DFT results

| Compound | Symmetry | Theory | Total magnetic moment per atom [μB per atom] |
|---|---|---|---|
| hexagonal SrLaAgBr6 | P-6 | DFT-r2SCAN | 0.00 |